Fm-3m MnO(100) on F-43m InP(110) by r2SCAN+rVV10 with HSE06 band edges -> band offset VBM(MnO) − VBM(InP) 0.131 eV, band offset CBM(MnO) − CBM(InP) 1.76 eV